1. dissociation step *CHCHC(O)CHCHCCH → *CHCHC(O)CHCHC + *CH on the (110) facet of Mo: optB88-vdW//rev-vdW-DF2 (remark: not checked against measurements) ΔE_rxn (species adsorbed separately) -0.51 eV
2. acac_ad + H2O_ad → Hacac_ad + OH_ad on the (10-11) surface of Ru, Hacac: acetylacetone (enol), acac: acetylacetonate: rev-vdW-DF2 (remark: not checked against measurements) ΔE_rxn (species adsorbed separately) 0.05 eV
3. amorphous SiO2 surface with an OH density of 4.1 nm⁻², reaction MoF6 → MoF5* + F* at a full inhibitor layer of (dimethylamino)trimethylsilane (bound by SiMe3(NMe2) + H* → SiC3H9* + C2H7N; 2.8 per nm²), less one molecule per cell,, 1.45 nm² supercell: optB88-vdW//r²SCAN+rVV10 (remark: not checked against measurements; one patch of a glass that a learned potential made; the slab has a lower form) reaction energy to the adsorbed products, relative to the separated reactants -0.74 eV